Computed values

ordered Cd₀.₅Hg₀.₅ClBr [#6] / r2SCAN (remark: doubtful: it includes the strain energy of another functional's geometry) / energy relative to the P21/m order with 0% unlike pairs: 0.406 meV/atom
ordered W₀.₅Mo₀.₅O₃ [#11], P21/m order with 33% unlike pairs / rev-vdW-DF2 / energy relative to the P21/m order with 0% unlike pairs: -0.356 meV/atom